DFT results

Q: What does r2SCAN-L give for Hg_Ga in Ga2Ag3Sc2 [C2/m] (site fraction 1/8) (remark: doubtful: it includes the strain energy of another functional's geometry)?
A: The substitution energy E_sub is 1.1 eV.

Q: What does r2SCAN meta-GGA give for Cl_O (next to 1 Ir and 1 W) in IrWNbO9 [P3] (site fraction 1/27)?
A: The substitution energy E_sub is 0.3 eV.

Task: estimate the N12 result for Lu substituting for La in La3BiO6 [R-3] (1 in 12) (remark: doubtful: it includes the strain energy of another functional's geometry).
Answer: substitution energy E_sub 0.2 eV

Task: estimate the DFT (PBEsol) result for As_Bi in Bi2Ni [Pa-3] (site fraction 1/16).
Answer: substitution energy E_sub -0.1 eV

Q: What does r2SCAN+SOC give for La_Y in In6YCa [P4/mmm] (site fraction 1/4) (remark: doubtful: it includes the strain energy of another functional's geometry)?
A: The substitution energy E_sub is -0.2 eV.

Q: What does DFT (PBEsol) give for Cr_Al in AlZr3C2 MAX phase (site fraction 1/6)?
A: The substitution energy E_sub is 2.6 eV.

Q: What does r2SCAN+rVV10+SOC give for Pb substituting for In in LiZrPdIn [F-43m] (1 in 8)?
A: The substitution energy E_sub is 0.9 eV.

Q: What does HSE06 hybrid DFT give for Sb_Hf in HfLa2CaO6 [R3] (site fraction 1/4)?
A: The substitution energy E_sub is 7.9 eV.